1. AlMe2(OiPr) adsorbed on a free monolayer of WSe2, coverage 0.66 per nm², intact: r2SCAN+rVV10 shortest interfacial Al-Se bond, adsorbate Al to substrate Se 2.98 angstrom